Calculated properties

compound & symmetry & method & mean on site force constant (Na) [N/m] & mean on site force constant (Mg) [N/m] & mean on site force constant (Cl) [N/m] \\
\hline
Na₂MgCl₄ & Pbam, No. 55 & r²SCAN & 32 & 85 & 59 \\